Relaxed structures from a DFT study of interstitial Ag at the 90° Shockley partial in Ge (Fd-3m)

They can include metastable forms and reference structures, such as a clean host or a free molecule. Learned potentials proposed many of the starting structures, and made any amorphous part.

The defect in the dipole's cell (AgGe576, net moment 0.1 μB), relaxed in r2SCAN:
577
Lattice="19.6782 -19.7375 0.0104 21.9969 19.7375 -0.0297 0 0 16.0607" pbc="T T T"
Ge 20.513 -16.863 0.019
Ge 22.792 -16.021 0.016
Ge 22.694 -13.563 0.008
Ge 18.046 -12.75 0.008
Ge 24.973 -12.696 0.005
Ge 10.994 -10.28 0.02
Ge 18.014 -10.28 0.005
Ge 24.944 -10.253 0
Ge 20.336 -9.459 0.004
Ge 20.367 -6.995 0.005
Ge 15.727 -6.166 -0.002
Ge 22.691 -6.17 0
Ge 29.574 -6.19 0.011
Ge 8.612 -6.142 0.007
Ge 15.83 -3.695 0
Ge 22.795 -3.706 0.002
Ge 29.608 -3.745 0.019
Ge 3.847 -2.885 0.03
Ge 18.2 -2.884 -0.002
Ge 25.125 -2.883 -0.008
Ge 18.515 -0.429 0.006
Ge 7.676 2.917 -0.006
Ge 21.146 2.868 -0.002
Ge 14.358 3.02 0.013
Ge 30.595 3.589 0.041
Ge 23.494 3.695 -0.005
Ge 37.829 3.684 -0.02
Ge 16.659 3.766 -0.001
Ge 30.635 6.091 0.016
Ge 16.72 6.204 0.002
Ge 23.607 6.157 -0.004
Ge 19.024 7.009 -0.006
Ge 25.949 6.967 -0.003
Ge 32.974 6.963 0
Ge 25.982 9.437 -0.004
Ge 19.046 9.46 -0.002
Ge 14.458 10.261 0.016
Ge 21.358 10.262 -0.001
Ge 28.314 10.257 0.006
Ge 14.43 12.696 0.047
Ge 21.33 12.713 0.006
Ge 28.291 12.735 -0.006
Ge 23.632 13.55 -0.005
Ge 23.543 16.009 -0.001
Ge 18.901 16.825 -0.021
Ge 31.92 -2.981 0.149
Ge 3.55 -0.418 0.11
Ge 1.21 0.416 0.079
Ge 7.956 0.448 0.071
Ge 13.924 0.642 0.272
Ge 32.453 -0.644 0.735
Ge 11.606 0.65 1.304
Ge 34.795 -0.616 1.7
Ge 11.043 3.002 1.84
Ge 12.197 -6.087 1.94
Ge 12.235 -3.581 1.872
Ge 24.326 0.399 1.935
Ge 8.717 7.068 1.936
Ge 17.039 -16.867 2.017
Ge 19.336 -16.028 2.022
Ge 19.228 -13.568 2.014
Ge 26.125 -13.527 1.997
Ge 14.499 -12.809 2.01
Ge 21.531 -12.74 2.012
Ge 14.496 -10.309 2.005
Ge 21.497 -10.281 2.008
Ge 28.375 -10.248 1.979
Ge 16.834 -9.473 2.015
Ge 30.69 -9.491 1.998
Ge 9.83 -9.426 2.026
Ge 23.8 -9.445 2.009
Ge 30.682 -7.073 2.003
Ge 16.869 -6.991 2.018
Ge 23.828 -6.992 2.007
Ge 9.841 -6.921 2.012
Ge 19.213 -6.177 2.013
Ge 26.138 -6.173 1.999
Ge 5.044 -3.695 2.041
Ge 19.319 -3.708 2.018
Ge 26.229 -3.72 2.001
Ge 35.22 -3.007 2.004
Ge 21.665 -2.88 2.006
Ge 28.541 -2.915 2.035
Ge 7.364 -2.826 2.045
Ge 14.676 -2.82 1.984
Ge 28.787 -0.453 1.954
Ge 21.955 -0.424 1.987
Ge 17.487 0.422 2.034
Ge 39.357 0.404 1.981
Ge 4.272 2.883 2.018
Ge 17.714 2.881 2.011
Ge 24.647 2.852 1.992
Ge 34.162 3.525 1.984
Ge 27.039 3.639 1.988
Ge 20.034 3.705 2.006
Ge 6.516 3.768 1.981
Ge 13.273 3.899 1.994
Ge 27.122 6.122 1.994
Ge 34.148 6.051 1.983
Ge 20.141 6.165 2.004
Ge 13.298 6.305 2.007
Ge 29.481 6.925 2.036
Ge 15.608 7.037 2.009
Ge 22.465 6.984 2.004
Ge 22.502 9.444 2.009
Ge 29.502 9.427 2.013
Ge 15.61 9.466 2.02
Ge 17.902 10.286 2.005
Ge 24.822 10.271 2.002
Ge 17.861 12.733 2.003
Ge 24.802 12.737 2.005
Ge 20.155 13.55 2.001
Ge 27.121 13.574 2.004
Ge 20.05 16.003 1.992
Ge 22.335 16.839 1.992
Ge 22.019 19.303 1.999
Ge 32.972 -6.279 2.097
Ge 15.176 -0.387 2.08
Ge 4.704 0.435 2.108
Ge 31.693 2.757 2.108
Ge 32.954 -3.855 2.155
Ge 7.109 -0.355 2.205
Ge 31.07 0.351 2.439
Ge 11.747 -0.359 3.605
Ge 35.76 0.354 3.816
Ge 11.134 -2.767 3.908
Ge 38.178 -0.439 3.947
Ge 27.649 0.373 3.936
Ge 9.893 3.856 3.862
Ge 9.873 6.279 3.92
Ge 20.51 -16.861 4.03
Ge 22.79 -16.018 4.03
Ge 15.721 -13.592 4.017
Ge 22.686 -13.566 4.021
Ge 18.042 -12.76 4.02
Ge 24.974 -12.733 4.014
Ge 11 -10.302 4.021
Ge 18.015 -10.291 4.018
Ge 24.934 -10.289 4.012
Ge 20.337 -9.468 4.016
Ge 27.227 -9.469 3.994
Ge 13.331 -9.437 4.004
Ge 20.37 -7.004 4.015
Ge 27.229 -7.042 4.005
Ge 13.349 -6.931 3.982
Ge 29.539 -6.308 4.007
Ge 22.689 -6.172 4.012
Ge 15.709 -6.137 4.023
Ge 8.682 -6.049 4.027
Ge 29.562 -3.903 4.02
Ge 36.324 -3.759 4.047
Ge 15.784 -3.654 4.032
Ge 22.792 -3.714 4.008
Ge 8.677 -3.533 4.021
Ge 3.803 -2.892 4.032
Ge 18.176 -2.868 4.026
Ge 25.113 -2.891 4.002
Ge 3.477 -0.427 4.037
Ge 25.335 -0.433 3.982
Ge 1.14 0.412 4.016
Ge 20.859 0.412 4.028
Ge 28.154 2.806 4.031
Ge 35.479 2.825 3.967
Ge 14.293 2.909 3.979
Ge 21.155 2.869 4.01
Ge 7.629 3.015 4.014
Ge 16.604 3.713 4.014
Ge 23.504 3.689 3.998
Ge 37.806 3.676 3.986
Ge 16.697 6.169 4.017
Ge 23.619 6.155 4.003
Ge 32.991 6.925 4.001
Ge 19.005 6.988 4.011
Ge 25.961 6.973 3.997
Ge 12.161 7.073 4.011
Ge 19.032 9.444 4.012
Ge 12.152 9.492 4.017
Ge 26.002 9.452 4.002
Ge 14.467 10.245 4.037
Ge 21.34 10.266 4.011
Ge 28.337 10.293 4.01
Ge 21.305 12.726 4.01
Ge 28.342 12.788 4.004
Ge 16.716 13.533 4.024
Ge 23.61 13.548 4.006
Ge 23.503 16.007 4.002
Ge 18.9 16.844 4.002
Ge 18.491 -0.413 4.083
Ge 14.038 0.445 4.06
Ge 30.598 3.578 4.141
Ge 30.636 6.081 4.074
Ge 14.448 12.666 4.07
Ge 31.791 -3.003 4.174
Ge 8.078 0.631 4.298
Ge 31.206 -0.654 4.714
Ge 10.377 0.643 5.343
Ge 28.895 -0.654 5.753
Ge 10.929 2.986 5.87
Ge 17.012 -16.874 6.033
Ge 19.319 -16.041 6.036
Ge 19.216 -13.578 6.033
Ge 26.121 -13.513 6.036
Ge 14.548 -12.752 6.026
Ge 21.522 -12.752 6.03
Ge 14.522 -10.272 6.011
Ge 21.485 -10.293 6.027
Ge 28.382 -10.26 5.997
Ge 16.854 -9.456 6.023
Ge 23.788 -9.466 6.019
Ge 30.683 -9.462 6.033
Ge 9.828 -9.429 6.022
Ge 16.885 -6.985 6.02
Ge 23.807 -7.017 6.021
Ge 30.676 -7.041 6.039
Ge 9.84 -6.93 6.026
Ge 19.225 -6.174 6.021
Ge 26.112 -6.212 6.013
Ge 12.191 -6.095 6.006
Ge 26.167 -3.776 6.015
Ge 5.025 -3.715 6.023
Ge 19.334 -3.711 6.02
Ge 12.222 -3.592 5.982
Ge 28.468 -3.033 6
Ge 21.679 -2.88 6.018
Ge 35.161 -2.901 6.035
Ge 7.326 -2.824 6.014
Ge 21.969 -0.426 6.028
Ge 34.886 -0.43 5.95
Ge 24.298 0.416 6.006
Ge 39.334 0.397 5.972
Ge 4.274 2.896 6.025
Ge 17.701 2.873 6.026
Ge 24.623 2.867 6.015
Ge 13.237 3.747 5.997
Ge 20.03 3.696 6.016
Ge 26.993 3.68 6.01
Ge 34.303 3.67 6.01
Ge 6.523 3.79 6.04
Ge 34.218 6.147 6.004
Ge 13.268 6.193 6.004
Ge 20.139 6.16 6.017
Ge 27.103 6.15 6.015
Ge 8.731 7.046 5.954
Ge 15.575 6.994 6.027
Ge 22.466 6.974 6.01
Ge 29.455 6.964 6.044
Ge 15.593 9.436 6.044
Ge 22.502 9.435 6.009
Ge 29.493 9.452 6.024
Ge 17.892 10.261 6.022
Ge 24.822 10.258 6.009
Ge 17.86 12.709 6.025
Ge 24.795 12.725 6.005
Ge 20.149 13.554 6.016
Ge 27.112 13.556 6.007
Ge 20.052 16.014 6.018
Ge 22.341 16.845 6.014
Ge 22.036 19.312 5.994
Ge 32.977 -6.265 6.08
Ge 32.947 -3.845 6.132
Ge 14.631 -2.818 6.065
Ge 6.824 -0.386 6.115
Ge 4.526 0.431 6.053
Ge 17.314 0.427 6.093
Ge 31.975 2.806 6.127
Ge 14.891 -0.348 6.201
Ge 32.587 0.392 6.396
Ge 10.236 -0.39 7.618
Ge 27.908 0.339 7.84
Ge 10.855 -2.804 7.913
Ge 25.492 -0.437 7.95
Ge 36.007 0.405 7.949
Ge 9.892 3.842 7.91
Ge 20.507 -16.865 8.044
Ge 22.788 -16.025 8.042
Ge 15.731 -13.576 8.044
Ge 22.69 -13.567 8.038
Ge 18.049 -12.747 8.044
Ge 24.97 -12.7 8.035
Ge 10.992 -10.27 8.027
Ge 18.015 -10.278 8.038
Ge 24.939 -10.259 8.031
Ge 13.34 -9.46 8.021
Ge 20.337 -9.459 8.035
Ge 27.241 -9.442 8.005
Ge 13.375 -6.971 7.998
Ge 20.367 -6.994 8.035
Ge 27.256 -7.005 8.021
Ge 15.728 -6.165 8.03
Ge 22.69 -6.17 8.03
Ge 29.562 -6.208 8.042
Ge 8.612 -6.142 8.034
Ge 29.586 -3.771 8.045
Ge 36.298 -3.755 8.039
Ge 8.532 -3.667 8.025
Ge 15.83 -3.694 8.031
Ge 22.794 -3.707 8.031
Ge 3.846 -2.883 8.045
Ge 18.2 -2.884 8.029
Ge 25.123 -2.885 8.02
Ge 18.514 -0.429 8.037
Ge 38.325 -0.438 8.032
Ge 1.189 0.413 8.035
Ge 20.845 0.414 8.016
Ge 28.189 2.806 7.973
Ge 35.518 2.845 8.022
Ge 7.676 2.916 8.023
Ge 21.146 2.868 8.027
Ge 14.358 3.02 8.045
Ge 23.493 3.695 8.025
Ge 37.835 3.692 8.032
Ge 16.659 3.766 8.032
Ge 30.637 6.09 8.032
Ge 16.72 6.203 8.034
Ge 23.607 6.157 8.025
Ge 9.865 6.264 7.964
Ge 12.164 7.041 8.006
Ge 19.024 7.009 8.026
Ge 25.948 6.968 8.026
Ge 32.972 6.977 7.987
Ge 25.983 9.437 8.024
Ge 12.158 9.463 8.014
Ge 19.046 9.459 8.029
Ge 21.357 10.265 8.015
Ge 28.314 10.257 8.035
Ge 21.328 12.718 8.008
Ge 28.292 12.736 8.023
Ge 16.711 13.538 8.026
Ge 23.63 13.553 8.014
Ge 23.541 16.013 8.011
Ge 18.89 16.83 8.029
Ge 3.539 -0.417 8.096
Ge 7.957 0.448 8.096
Ge 30.597 3.585 8.057
Ge 14.457 10.265 8.051
Ge 14.428 12.7 8.086
Ge 31.886 -3.008 8.163
Ge 13.923 0.642 8.303
Ge 32.421 -0.669 8.629
Ge 11.605 0.65 9.336
Ge 34.665 -0.552 9.745
Ge 12.233 -3.581 9.903
Ge 11.043 3.002 9.871
Ge 19.226 -13.576 10.049
Ge 26.124 -13.528 10.027
Ge 14.501 -12.804 10.049
Ge 21.529 -12.745 10.045
Ge 14.5 -10.305 10.04
Ge 21.493 -10.286 10.04
Ge 28.376 -10.247 10.01
Ge 16.835 -9.471 10.047
Ge 30.691 -9.488 10.03
Ge 9.831 -9.431 10.049
Ge 23.796 -9.449 10.04
Ge 30.682 -7.068 10.037
Ge 23.822 -6.997 10.038
Ge 9.84 -6.924 10.039
Ge 19.213 -6.177 10.044
Ge 26.131 -6.18 10.029
Ge 12.196 -6.087 9.97
Ge 19.32 -3.707 10.049
Ge 26.217 -3.729 10.031
Ge 21.666 -2.881 10.036
Ge 14.675 -2.82 10.015
Ge 28.758 -0.474 9.967
Ge 21.954 -0.424 10.017
Ge 24.323 0.4 9.964
Ge 39.464 0.38 10.022
Ge 4.268 2.882 10.044
Ge 17.716 2.88 10.043
Ge 24.65 2.853 10.019
Ge 27.043 3.638 10.012
Ge 34.121 3.639 9.961
Ge 20.036 3.704 10.037
Ge 6.513 3.766 10.009
Ge 13.271 3.899 10.025
Ge 27.124 6.12 10.021
Ge 34.13 6.128 9.982
Ge 20.144 6.163 10.034
Ge 13.298 6.306 10.038
Ge 15.608 7.039 10.041
Ge 22.466 6.987 10.031
Ge 8.717 7.068 9.966
Ge 22.502 9.448 10.031
Ge 29.503 9.423 10.04
Ge 17.904 10.287 10.036
Ge 24.824 10.272 10.029
Ge 17.867 12.735 10.036
Ge 24.801 12.739 10.028
Ge 20.172 13.523 10.014
Ge 27.12 13.576 10.031
Ge 20.09 15.961 9.999
Ge 22.362 16.833 10.015
Ge 22.095 19.298 9.991
Ge 17.046 -16.904 10.059
Ge 19.333 -16.037 10.057
Ge 16.871 -6.989 10.05
Ge 32.969 -6.257 10.13
Ge 5.042 -3.693 10.063
Ge 28.525 -2.93 10.06
Ge 35.2 -2.928 10.065
Ge 7.362 -2.827 10.071
Ge 15.175 -0.387 10.113
Ge 4.687 0.431 10.116
Ge 17.487 0.421 10.066
Ge 31.693 2.755 10.126
Ge 29.485 6.917 10.062
Ge 15.611 9.469 10.052
Ge 32.947 -3.828 10.19
Ge 7.097 -0.356 10.223
Ge 31.043 0.333 10.398
Ge 11.742 -0.358 11.636
Ge 33.886 0.778 11.771
Ge 11.131 -2.767 11.938
Ge 9.89 3.856 11.892
Ge 24.975 -12.734 12.045
Ge 18.007 -10.308 12.049
Ge 24.934 -10.289 12.042
Ge 20.329 -9.477 12.047
Ge 27.228 -9.468 12.025
Ge 13.328 -9.436 12.035
Ge 20.366 -7.011 12.046
Ge 27.228 -7.04 12.036
Ge 13.347 -6.93 12.013
Ge 29.537 -6.302 12.039
Ge 22.685 -6.176 12.044
Ge 22.79 -3.716 12.04
Ge 25.11 -2.892 12.035
Ge 38.521 -0.572 12.038
Ge 25.332 -0.433 12.011
Ge 1.167 0.404 12.045
Ge 27.643 0.367 11.96
Ag 36.387 0.532 12.009
Ge 14.293 2.908 12.009
Ge 21.16 2.869 12.041
Ge 35.296 2.93 11.991
Ge 7.625 3.016 12.044
Ge 37.751 3.576 12.017
Ge 16.604 3.712 12.045
Ge 23.509 3.691 12.028
Ge 16.698 6.168 12.047
Ge 23.62 6.159 12.033
Ge 9.874 6.281 11.95
Ge 32.982 6.939 12.033
Ge 19.007 6.985 12.039
Ge 25.965 6.973 12.027
Ge 12.162 7.078 12.042
Ge 19.037 9.439 12.038
Ge 12.156 9.499 12.048
Ge 26.002 9.453 12.031
Ge 21.346 10.26 12.039
Ge 28.339 10.291 12.04
Ge 21.316 12.716 12.037
Ge 28.339 12.788 12.033
Ge 23.619 13.543 12.035
Ge 16.729 13.566 12.046
Ge 23.518 16 12.032
Ge 19.02 16.758 12.04
Ge 20.515 -16.87 12.062
Ge 22.792 -16.021 12.061
Ge 15.702 -13.654 12.05
Ge 22.687 -13.568 12.052
Ge 18.023 -12.785 12.052
Ge 10.993 -10.295 12.053
Ge 8.682 -6.055 12.058
Ge 15.708 -6.137 12.054
Ge 29.557 -3.896 12.052
Ge 15.784 -3.653 12.063
Ge 36.376 -3.712 12.064
Ge 8.672 -3.535 12.052
Ge 3.814 -2.892 12.062
Ge 18.177 -2.868 12.057
Ge 3.495 -0.427 12.066
Ge 18.494 -0.413 12.114
Ge 14.034 0.445 12.092
Ge 20.863 0.412 12.061
Ge 28.153 2.801 12.057
Ge 30.636 6.069 12.103
Ge 14.47 10.261 12.066
Ge 14.458 12.689 12.098
Ge 31.78 -2.981 12.21
Ge 30.597 3.558 12.171
Ge 8.059 0.629 12.328
Ge 31.192 -0.627 12.747
Ge 10.365 0.641 13.372
Ge 28.881 -0.653 13.784
Ge 34.84 -0.431 13.917
Ge 10.925 2.983 13.9
Ge 14.541 -12.76 14.05
Ge 14.521 -10.277 14.038
Ge 28.383 -10.257 14.027
Ge 23.788 -9.466 14.049
Ge 16.884 -6.987 14.049
Ge 26.111 -6.213 14.044
Ge 12.189 -6.095 14.037
Ge 26.166 -3.778 14.048
Ge 12.22 -3.592 14.013
Ge 28.466 -3.03 14.036
Ge 21.679 -2.88 14.049
Ge 35.174 -2.891 14.041
Ge 7.324 -2.823 14.049
Ge 24.305 0.415 14.041
Ge 39.514 0.377 14.026
Ge 24.627 2.868 14.048
Ge 13.233 3.745 14.025
Ge 20.032 3.696 14.045
Ge 27 3.677 14.043
Ge 27.106 6.148 14.046
Ge 13.267 6.192 14.034
Ge 20.141 6.16 14.047
Ge 8.732 7.048 13.985
Ge 22.468 6.976 14.042
Ge 22.502 9.438 14.045
Ge 17.895 10.257 14.045
Ge 24.824 10.257 14.042
Ge 17.871 12.704 14.038
Ge 24.795 12.724 14.041
Ge 27.112 13.557 14.041
Ge 17.027 -16.916 14.056
Ge 19.32 -16.046 14.065
Ge 19.219 -13.584 14.061
Ge 26.122 -13.512 14.067
Ge 21.523 -12.753 14.06
Ge 21.485 -10.295 14.057
Ge 16.852 -9.459 14.052
Ge 30.684 -9.456 14.063
Ge 9.829 -9.439 14.064
Ge 23.807 -7.018 14.052
Ge 30.678 -7.034 14.068
Ge 9.839 -6.936 14.062
Ge 32.977 -6.251 14.109
Ge 19.224 -6.176 14.051
Ge 5.024 -3.714 14.06
Ge 19.334 -3.712 14.051
Ge 14.63 -2.818 14.095
Ge 21.973 -0.426 14.061
Ge 4.513 0.427 14.103
Ge 17.315 0.427 14.123
Ge 4.272 2.894 14.059
Ge 17.702 2.872 14.055
Ge 34.253 3.733 14.078
Ge 6.522 3.79 14.072
Ge 34.196 6.187 14.06
Ge 15.574 6.995 14.054
Ge 29.459 6.958 14.077
Ge 15.594 9.437 14.07
Ge 29.493 9.447 14.055
Ge 20.173 13.516 14.063
Ge 20.101 15.958 14.072
Ge 22.374 16.835 14.054
Ge 22.157 19.308 14.079
Ge 32.955 -3.826 14.158
Ge 6.814 -0.385 14.157
Ge 14.891 -0.349 14.231
Ge 31.956 2.794 14.178
Ge 32.557 0.379 14.533
Ge 10.233 -0.39 15.649
Ge 10.854 -2.804 15.945
Ge 27.923 0.341 15.879
Ge 36.02 0.385 15.89
Ge 9.891 3.842 15.94
Ge 13.339 -9.463 16.049
Ge 27.247 -9.434 16.035
Ge 13.374 -6.973 16.027
Ge 36.315 -3.781 16.032
Ge 25.503 -0.437 15.986
Ge 38.344 -0.443 15.994
Ge 20.847 0.414 16.046
Ge 28.19 2.808 16.017
Ge 35.511 2.825 16.037
Ge 9.865 6.264 15.994
Ge 12.164 7.04 16.036
Ge 12.158 9.462 16.042
Ge 16.719 13.518 16.037
Ge 15.728 -13.583 16.063
Ge 27.265 -6.994 16.051
Ge 8.531 -3.667 16.059
